DFT results

According to PBE+D3(BJ), Li2Ag4Se3 in No. 164 has a density of 6.731 g/cm³, a mean distance to the nearest neighbour of 2.649 Å, a lattice constant a of 4.127 Å, a lattice constant c of 11.41 Å and a mean distance from the Se site to its 6 nearest neighbours of 2.650 Å.

At the DFT-PBE level, Ti2Si3C5 in No. 156 (uniaxial [1-100] strain of +1.6%) shows a lattice constant a of 3.216 Å, a lattice constant c of 13.14 Å, a density of 3.419 g/cm³, a mean distance to the nearest neighbour of 1.933 Å, a shortest distance from C to its first shell of neighbours of 1.868 Å and a longest distance from C to its first shell of neighbours of 2.100 Å.

According to DFT-PBE, CsPbClI2 in P4/mmm has a volume of 47.3 Å³ per atom.

According to PET-OMat-S (machine-learned potential), In2GaSb2Bi in Imm2 (-3% uniaxial strain along [001]) has a volume of 35.3 Å³ per atom.

At the BLYP level, Fe5NiSnGe in No. 38 shows a net moment of 1.48 μB per atom.

According to rev-vdW-DF2, Zr2SiN3 in No. 164 has an energy of formation of -1.25 eV per atom.

At the DFT-PBE level, HfSiC2 in No. 160 (remark: doubtful) shows a hole mass (harmonic mean over directions) of 1.296 m_e.

At the MACE-MPA-0 (machine-learned potential) level, CuZn2O3 in No. 8 (remark: without LO-TO splitting) shows a top optical phonon of 500 cm⁻¹.

According to PET-OMAD-S (machine-learned potential), Ta4B3 in No. 160 (remark: without LO-TO splitting) has a top optical phonon of 660 cm⁻¹.

According to DFT-r2SCAN, PbSc2ZrO6 in No. 155 (remark: doubtful) has a mean electron mass of 0.78 electron masses.

At the vdW-DF2 level, GaAl2BSb4 in No. 6 shows a calculated band gap of 0.00 eV.

At the DFT (LDA) level, MgSnGe2As4 in No. 8 (remark: doubtful) shows a density of states within about 0.2 eV of the Fermi level of 0.138 states/eV per atom.

According to mBJ, VO in No. 166 (uniaxial [0001] strain of +0.5%) has a largest spin moment on one atom of 2.456 μB.

At the PW91 level, CoAg3Cu2Sn6 in P-3m1 shows a density of states within about 0.4 eV of the Fermi level of 0.455 states/eV per atom.

According to PET-OMat-S (machine-learned potential), WMoN2 in No. 164 (under biaxial strain of -2% in the (0001) plane) has a volume of 9.8 Å³ per atom.

According to DFT-r2SCAN, Rh5B4 in No. 194 (under an applied pressure of 5 GPa) (remark: doubtful) has a density of states within about 0.4 eV of the Fermi level of 0.306 states/eV per atom.

At the PET-OMat-S (machine-learned potential) level, HfZrSe4 in No. 119 (remark: without LO-TO splitting) shows a top optical phonon of 195 cm⁻¹.

According to DFT (LDA), Ag in No. 12 has a calculated band gap of 0.00 eV. In the lab, Ag (phase not stated) shows a band gap of 0 eV (a metal, no gap).

At the DFT-PBEsol level, BaSrP4O12 in P2/m shows a hole mass (harmonic mean over directions) of 2.834 m_e.

At the DFT-PBE level, dolomite-type MgCdC2O6 in No. 148 (under biaxial strain of -0.5% in the (0001) plane) shows a calculated band gap of 3.54 eV.

According to DFT-PBEsol, Zr6CO in No. 149 has a lattice constant a of 5.626 Å, a lattice constant c of 5.264 Å, a density of 6.621 g/cm³ and a mean distance to the nearest neighbour of 2.258 Å.

According to DFT (LDA), Cs2RbTaO8 in No. 121 has a lattice constant a of 7.205 Å, a lattice constant c of 7.696 Å, a density of 5.488 g/cm³ and a mean distance to the nearest neighbour of 1.848 Å.

According to Buckingham (force field), α-PbO2-type TiO2 (uniaxial [001] strain of -0.8%) has an energy relative to the unstrained cell of 0.552 meV/atom and a uniaxial stress, positive in tension of -2.195 GPa.

According to SevenNet-0 (machine-learned potential), Ag2AuSn in No. 225 has an elastic constant C11 of 55.85 GPa, an elastic constant C12 of 82.56 GPa and an elastic constant C44 of 16.80 GPa.